Computed values

| compound | symmetry | method | result |
|---|---|---|---|
| Ca3Rh4Sn4 | I-43m | r2SCAN | total DOS at the Fermi energy calculated with SOC 0.42 per eV per atom |
| indium(I) sulfide | P31m | r2SCAN+rVV10 | 5s-projected electron count per In site in the occupied bands 1.4; occupied In 5s band center relative to the Fermi level -4.44 eV; 5p-projected electron count per In site in the occupied bands 1.4; 3p-projected electron count per S site in the occupied bands 4.6; occupied S 3p band center relative to the Fermi level -3.92 eV |
| RbHBrCl | Cm | r2SCAN+rVV10 | computed smallest direct gap 5.26 eV |
| CrPdAs | P-62m | r2SCAN | average spin moment ms per Cr site including the moments it induces 3.17 μ_B |
| CdPoAt | C2/m | r2SCAN+rVV10 | computed band gap Eg 0.65 eV |
| Sn2ZnO5 | Cmcm | r2SCAN | bulk modulus B 160 GPa |
| Ti3Ru2Pt | P4/mmm | r2SCAN | N(EF) 0.80 per eV per atom |
| Al2Os3Si3 | P-1 | r2SCAN shifted to the HSE06 gap | static refractive index n(0) 3.98; high-frequency relative permittivity 15.8; n(589 nm) 4.57; optical anisotropy Δn in the long-wavelength limit 0.313; Δn at 589 nm 0.403; energy at which direct absorption first reaches 1 per micrometre 1.19 eV |
| Y5Ce3N8 | R-3m | r2SCAN | N(EF) 0.39 per eV per atom |
| Sc7CoI12 | R-3 | r2SCAN+rVV10 | E(VB) − E(VB−1) 0.00 eV |
| AlAuLa | P-6m2 | r2SCAN | total DOS at the Fermi energy calculated with SOC 0.55 per eV per atom |
| K2B2Se3O10 | Pnma | r2SCAN shifted to the HSE06 gap | refractive index n along [100] at λ = 589 nm 1.71; real part of the refractive index for E ∥ b at 589 nm 1.66; refractive index along the c axis at 589 nm 1.72 |
| HgAg2SiTe4 | I-42m | r2SCAN+rVV10 | hole effective mass in the ab plane 0.49 m_e; effective mass of holes in the c direction 0.46 m_e |
| LiAl2O6H6Br | P6_3/mcm | r2SCAN with spin–orbit coupling | valence-band spin splitting Δv 0.00 meV; valence-band linear Rashba/Dresselhaus spin-splitting coefficient 0.00 eV Å; SOC-induced conduction-band spin splitting 0.00 meV; spin-splitting parameter α of the conduction band 0.00 eV Å |
| Al2Sr2SiO7 | P2_1 | r2SCAN | cell volume per atom 13.5 Å³ per atom |
| distrontium rhodate | I4/mmm | r2SCAN | 4d-projected electron count per Rh site in the occupied bands 6.9; occupied Rh 4d band center relative to the Fermi level -3.86 eV; 2p-projected electron count per O site in the occupied bands 5.1; occupied O 2p band center relative to the Fermi level -3.14 eV |
| Sr2As2S5 | Pca2_1 | r2SCAN | electron effective mass along the b axis 0.32 m_e; electron mass parallel to the c-axis 0.46 m_e; electron effective mass along a 0.46 m_e |
| Ti3CS3 | P2_1/m | r2SCAN | 3d-projected local density of states at the Fermi level per eV per titanium atom 0.54; 2p-projected local density of states at the Fermi level per eV per carbon atom 0.025; 3p-projected local density of states at the Fermi level per eV per sulfur atom 0.070 |
| Sn3Pt4PdSr2 | P-4m2 | r2SCAN | imaginary part of the dielectric constant due to interband transitions at 3 eV 7.8; imaginary part of the dielectric constant due to interband transitions at 5 eV 5.9 |
| BaRhGe | P4/nmm | r2SCAN+rVV10 | reflectivity at 450 nm 37 %; reflectivity at 550 nm 36 %; reflectivity at 633 nm 46 %; reflectivity at 650 nm 48 % |
| PbCd2Ni2O6 | C2/m | r2SCAN+U | me* (DOS) 0.26 m_e; effective density of states in the conduction band at 300 K 3.3e+18 per cm³; E(next same-spin CB) − E(lowest CB) 2.00 eV; effective mass (holes) 2.8 m_e; hole density-of-states effective mass 11 m_e; NV (300 K) 8.6e+20 per cm³ |
| MnTaP | P-62m | r2SCAN | avg. Bader charge (Ta) 1.23 e; avg. Bader charge (Mn) 0.33 e; avg. Bader charge (P) -1.56 e |
| MnH2I4 | P-1 | r2SCAN+U+rVV10 | Mn spin moment magnitude (with SOC) 4.61 μ_B |
| CaAu2Ga5 | C2/m | r2SCAN | Ca-site Vzz 2.70 ×10²¹ V/m²; EFG asymmetry parameter η at the Ca site 0.24; Ca NQCC (absolute value) 2.66 MHz; highest-frequency Ca NQR line 0.568 MHz |